Calculated properties

| compound | symmetry | theory | remark | magnetization M [μ_B/atom] |
|---|---|---|---|---|
| lithium metagallate (LiGaO2) | I41/amd | HSE06 | - | 0.00 |
| RuIr3 | P63/mmc | r²SCAN | - | 0.00 |
| Y7As3Se6 | P-31m | r²SCANh | - | 0.00 |
| GaTiO3F | P4/m | r²SCAN | - | 0.00 |
| Ti3Ge2N6 | R-3m | r²SCAN | - | 0.00 |
| K2HfSi3O9 | P63/m | PBEsol | - | 0.00 |
| NaSr5GeSe5 | P-42m | r²SCAN | - | 0.00 |
| Mg3Zr9O2 | P321 | r²SCAN | - | 0.00 |
| Li4NBr | P4/mmm | r²SCAN | - | 0.00 |
| Rb2HgCd2Te4 | I222 | r²SCAN+rVV10 | - | 0.00 |
| Ce4Tc7Ge6 | Im-3m | r²SCAN | - | 0.15 |
| Ba12Ga3AlTe2O24 | Pm | r²SCAN+rVV10 | - | 0.00 |
| Ni13Al2Te5 | I4/m | r²SCAN | the magnetic order is undecided | 0.00 |
| PdAu19Tl9PbAs4P16 | Pm | r²SCAN | - | 0.00 |
| Y3Pt5Bi5 | R3m | r²SCAN+rVV10 | - | 0.00 |
| Hg4Ir4O13 | F-43m | r²SCAN | - | 0.00 |